orthorhombic Ca2ZnP2 in Cmc21 by HSE06 -> theoretical smallest valence-to-conduction band separation at the same k-point 2.00 eV
orthorhombic SrLuCuSe3 in Cmcm by HSE06 -> theoretical smallest valence-to-conduction band separation at the same k-point 2.18 eV, bandgap calculated with spin–orbit coupling (SOC) 1.83 eV
orthorhombic LuZr5Ge4(131) surface in Amm2 by the study of adsorption in HSE06 (starting from r2SCAN's structures) -> CO adsorption energy (HSE06) -2.739 eV
monoclinic Hf5ZrON4 in Cm by r2SCAN -> magnetization M 0.00 Bohr magnetons per atom
Ruddlesden-Popper dicalcium manganate in I41/acd by r2SCAN+U -> G-modulus 85 GPa, modulus of elasticity 215 GPa
cubic BeAlB(110) surface in F-43m by r2SCAN -> work function 4.42 eV
monoclinic Ag3PTe4 in P21, spin polarization neglected by r2SCAN+rVV10 -> theoretical E_g 0.43 eV
cubic Tm3CdN(210) surface in Pm-3m by r2SCAN -> γ_surf 1.55 J m⁻²
monoclinic Cu2ZnGeSeS3 in Cm by the study of doping limits (r2SCAN, against HSE06's band edges) -> CBM energy minus n-type Fermi-level pinning energy 0.74 eV, p-type doping limit above the VBM 0.13 eV, max(n-type doping limit below CBM, p-type doping limit above VBM) 0.74 eV
orthorhombic La9Ni5O19(100) surface in Fmm2 by r2SCAN (remark: may be polar) -> γ_surf 1.81 J m⁻²
monoclinic K3GdI6 in P21/c by r2SCAN+rVV10 (remark: the magnetic order is undecided) -> maximum local magnetic moment 7.00 μ_B, μ_0M 0.19 T, magnetic energy difference ΔE = E_other − E_FM (lowest-energy other order) 0.0 meV per magnetic atom
hexagonal MgIn2N2 in P63/mmc by r2SCAN -> bulk modulus B_0 115 GPa
triclinic Hf15TaO32 in P1 by r2SCAN -> formation enthalpy -3.73 eV/atom
monoclinic W15MoB16 in C2, isolated Mo impurity by r2SCAN -> solution energy E_sol of the solute -0.71 eV, E_sol(dopant) at the solubility limit 0.09 eV, dopant relaxation volume -0.1 Å³, vacancy–solute binding energy E_b -0.07 eV
monoclinic NbV5C3 in C2/m by r2SCAN -> V/N 11.6 A^3/atom
triclinic Ag2HgSnTeSe3 in P1 by HSE06 -> theoretical smallest valence-to-conduction band separation at the same k-point 0.79 eV, bandgap calculated with spin–orbit coupling (SOC) 0.68 eV